In2AsP [P-4m2] (-2.4% biaxial strain in the (001) plane) was studied in PET-OMAD-S (machine-learned potential), where its atomic volume equals 26.2 Å³ per atom.
gamma-TiCu [P4/nmm] (-3% uniaxial strain along [001], other dimensions held) was studied in GGA-PBE, where its average distance from each atom to its closest neighbor equals 2.588 Å, its minimum first-shell coordination distance d_min of Ti equals 2.616 Å and its maximum first-shell Ti–neighbour separation r_max equals 3.127 Å.
Within WC, In4GaSb5 [R3m] (remark: doubtful: it includes the strain energy of another functional's geometry) is found to have a formation energy per atom of -0.07 eV per atom.
Within MACE-MPA-0 (machine-learned potential), Ga2Al2PAs3 [Cm] (under uniaxial strain of +2% in the [100] direction) is found to have a strain energy per atom of 3.381 meV/atom and a uniaxial stress σ (positive in tension) of 2.369 GPa.
Within SevenNet-0 (machine-learned potential), Sc2AlN3 [C2/m] is found to have a formation energy per atom of -1.64 eV per atom.
Within GGA-PBE, LuInAl2O6 [Cm] is found to have a conduction-band effective mass of 0.35 m₀.
Within HSE06 hybrid DFT, tungsten hexachloride (WCl6) [Im-3m] ((001)-plane biaxial strain: +1%, cell clamped out of plane) is found to have a calculated Eg^dir of 2.779 eV.
W3MoSe7Te [P3m1] (under uniaxial strain of +1% in the [1-100] direction) was studied in PBE0@PBE, where its calculated Eg^dir equals 2.260 eV.
Co2AgCu [P2/m] ((001)-plane biaxial strain: +2.25%, cell clamped out of plane) was studied in PET-OMat-S (machine-learned potential), where its strain energy per atom equals 14.28 meV/atom and its mean in-plane stress σ∥ (positive = tensile) equals 7.295 GPa.
Within GGA-PBEsol, FeCrSi2 [P21] (-1.5% uniaxial strain along [100]) is found to have an a of 4.426 Å, a lattice constant b of 4.472 Å, a lattice parameter c of 4.515 Å, a volumetric mass density of 6.096 g/cm^3, an average distance from each atom to its closest neighbor of 2.269 Å and a minimum first-shell coordination distance d_min of Si of 2.231 Å.
Mg3ZnO4 [P4/mmm] (under an applied pressure of 10 GPa) was studied in GGA-PBEsol, where its a equals 2.938 Å, its lattice parameter c equals 8.299 Å, its volumetric mass density equals 4.688 g/cm^3, its average distance from each atom to its closest neighbor equals 2.065 Å, its minimum first-shell coordination distance d_min of O equals 2.051 Å and its maximum first-shell O–neighbour separation r_max equals 2.099 Å.
Within MEAM (force field), MgLi2 [Fd-3m] (-1% biaxial strain in the (001) plane) is found to have a strain energy per atom of 0.312 meV/atom and a mean in-plane stress σ∥ (positive = tensile) of -0.245 GPa.